Calculated properties

Crystal & Functional & Result \\
\hline
Mo_Al defect 4.1 Å beneath the Al/Co-terminated (110) surface of CoAl & rev-vdW-DF2 & height of Mo relative to the top atomic plane of the clean surface -4.08 Å; deviation of the molybdenum atom from the regular lattice position 0.04 Å; nearest Mo–Co separation 2.42 Å; nearest Mo–Al separation 2.86 Å; Bader charge of the molybdenum atom 0.41 e; Δr_max (host atoms) 0.07 Å \\
Cu(110) with one Cu atom 2.5 Å below the surface replaced by Mo & rev-vdW-DF2 & height of Mo relative to the top atomic plane of the clean surface -2.39 Å; deviation of the molybdenum atom from the regular lattice position 0.08 Å; nearest Mo–Cu separation 2.49 Å; Bader charge of the molybdenum atom 0.51 e; Δr_max (host atoms) 0.10 Å \\
substitutional Mo at a lattice site 0.8 Å below the stepped Ru(101̄5) surface & rev-vdW-DF2 & height of Mo relative to the top atomic plane of the clean surface -0.73 Å; deviation of the molybdenum atom from the regular lattice position 0.02 Å; nearest Mo–Ru separation 2.58 Å; Bader charge of the molybdenum atom 0.68 e; Δr_max (host atoms) 0.03 Å \\
Mo_Al in IrAl(110) (top surface layer, Al/Ir-terminated) & rev-vdW-DF2 & height of Mo relative to the top atomic plane of the clean surface -0.08 Å; deviation of the molybdenum atom from the regular lattice position 0.08 Å; nearest Mo–Ir separation 2.62 Å; nearest Mo–Al separation 2.99 Å; Bader charge of the molybdenum atom 0.89 e; Δr_max (host atoms) 0.13 Å \\